{"compound": "galena (PbS)", "space_group": "Fm-3m", "system": "Mg on Pb's site", "method": "r2SCAN+rVV10", "nearest-neighbour Mg–S distance, charge state 0 [Å]": 2.64, "magnesium displacement from the lattice site in the 0 charge state [Å]": 0.00}